First-principles data

Crystal, Symmetry, System, Functional, Result
AgGa2Zn5, C2/m, on the lattice of AgGa2Al5, DFT (PBEsol), electronic DOS in a window of about ±0.2 eV centered on the Fermi energy 0.313 states/eV per atom
TaW4, No. 166, under biaxial strain of +2% in the (11-20) plane, HISS, electronic DOS in a window of about ±0.2 eV centered on the Fermi energy 0.289 states/eV per atom; total energy per atom referenced to zero strain 19.45 meV atom⁻¹; mean in-plane normal stress in the tension-positive convention 8.949 GPa